First-principles data

Q: What does RPBE//r2SCAN+rVV10 give for the etch step (*Ge)3GeBr + H2O(g) → (*Ge)2GeBr(OH) + *GeH (H2O breaking the Ge-Ge back bond) on Ge(111) terminated with one Br per outermost Ge atom (1.25 nm² cell) (remark: not checked against measurements)?
A: The adsorption energy before reaction (negative if bound) is 0.04 eV and the reaction energy (from the separated reactants to the product) is 1.99 eV.